Crystal; Symmetry; Functional; Remark; Lowest direct band-to-band transition energy minus band gap in DD-r2SCANH [eV]
Mg2In2Te5; P-3m1; DD-r2SCANH with spin-orbit coupling; -; 0.00
Ti2Sn3O10; Cmmm; DD-r2SCANH with spin-orbit coupling; -; 0.00
ordered Ge0.125Si0.875; #215; DD-r2SCANH with spin-orbit coupling; -; 0.00
SrGa2Te4; #66; DD-r2SCANH with spin-orbit coupling; -; 0.24
CaMg2As2; #164; DD-r2SCANH with spin-orbit coupling; -; 0.64
Lu2ZrO5; C2/m; DD-r2SCANH with spin-orbit coupling; -; 0.00
SrCaAl2Si2N6; #1; DD-r2SCANH with spin-orbit coupling; -; 0.00
ordered Cd0.75Zn0.25S; #215; DD-r2SCANH with spin-orbit coupling; -; 0.00
orthorhombic LaScO3; Pnma; DD-r2SCANH with spin-orbit coupling; -; 0.00
Zn2PN3; #36; DD-r2SCANH with spin-orbit coupling; -; 0.79
CsGaS3; #14; DD-r2SCANH with spin-orbit coupling; -; 0.04
Ga4SnO7; #31; DD-r2SCANH with spin-orbit coupling; -; 0.35
LiSmS2; #166; DD-r2SCANH; 4f levels left out; 0.97
K2Ti4O9; #12; DD-r2SCANH; -; 0.08
orthorhombic perovskite SrZrO3; #62; DD-r2SCANH with spin-orbit coupling; -; 0.03
MgBeTe2; I-42d; DD-r2SCANH with spin-orbit coupling; -; 0.00
MgCd2S3; #36; DD-r2SCANH with spin-orbit coupling; -; 0.00
ordered Mg0.75Hg0.25Te; #215; DD-r2SCANH with spin-orbit coupling; -; 0.00
K2Ba2O3; #12; DD-r2SCANH with spin-orbit coupling; -; 0.40
wittichenite BiCu3S3; -; DD-r2SCANH with spin-orbit coupling; -; 0.11
AgZnGaS3; #8; DD-r2SCANH with spin-orbit coupling; -; 0.05
ordered ZnTe0.8Se0.2; #156; DD-r2SCANH with spin-orbit coupling; -; 0.00
InS; P63/mmc; DD-r2SCANH with spin-orbit coupling; -; 0.00
LiCa3Si2N5; #15; DD-r2SCANH; -; 0.01